Simulation summary

formula & symmetry & system & functional & remark & result \\
\hline
tetragonal MgNiPt$_2$ & P4/mmm & - & DFT (r2SCAN) & - & lattice constant a 3.939 Å; lattice constant c 3.641 Å \\
tetragonal Co$_2$Fe$_5$NiPd$_2$ & P4/mmm & Cr dopant on a Fe site (next to 4 Co, 4 Fe and 4 Pd), x_Cr = 10% & DFT (PBEsol) & doubtful & lattice constant a 2.615 Å; lattice constant c 17.26 Å; mean distance from the doped site to its 12 nearest neighbours 2.574 Å; change in volume per atom -0.363 % \\